We ran an optimally tuned hybrid with spin-orbit coupling on HgSc2S4 (mercury scandium sulfide) [#227] and found that its computed band-gap energy is 1.36 eV.